mBJ gives AgNiF3 (Cmmm, No. 65) a theoretical TB-mBJ direct–fundamental bandgap difference ΔEg of 0.08 eV.